Crystal	Symmetry	Case	Functional	Result
tetragonal Fr2RbNbTe4	I-42m	-	vdW-DF-cx	hole effective mass mh* harmonically averaged over directions 1.098 m₀
CuAu-ordered CuAlSe2	-	zinc replacing copper (Zn_Cu), 1 in 8	r²SCAN+D3(BJ)	largest single-site spin moment (m_max) 0.064 μ_B